DFT results

Q: What does r2SCAN give for ScNaS2O8 (C2/m)?
A: The D_calc is 2.783 g/cm^3, the average nearest-neighbour interatomic distance is 1.590 Å, the a-axis length is 8.241 Å, the unit cell dimension b is 5.306 Å, the β angle of the conventional unit cell is 90.04 degrees and the average nearest-neighbor distance at the 2-coordinate Na site is 2.364 Å.

Q: What does PET-OMat-S (machine-learned potential) give for Sc2GeTe (I-42d)?
A: The incompressibility is 43 GPa.